DFT results

| compound | system | functional | remark | lower limit of the base-10 logarithm of the rate of uptake on TiN(100) relative to that on Si3N4 at 400 °C | lower limit of the base-10 logarithm of the rate of uptake on TiN(100) relative to that on Si3N4 at 550 °C | upper limit of log10 of the uptake rate on TiN(100) over that on Si3N4 at 400 °C | upper limit of log10 of the uptake rate on TiN(100) over that on Si3N4 at 550 °C |
|---|---|---|---|---|---|---|---|
| clean TiN(100) vs. amorphous Si3N4 (4.3 NH2/nm², 4.3 NH/nm²) | initial uptake of MoF6 after the inhibitor butanethiol (100 Pa; a full layer wherever it stays), precursor partial pressure 10 Pa | transition-state theory on rev-vdW-DF2//r²SCAN+rVV10 (no better than guessing on published processes) | this method missed its lab check on sticking probabilities; first steps on ideal surfaces, not a film's selectivity; one patch of a glass that a learned potential made; the limits are for a further step that takes 1 s or no time; the slab has a lower form; this approach missed its lab check on selectivity; uptake on TiN(100) is rough | -12.0 | -12.1 | -11.0 | -8.6 |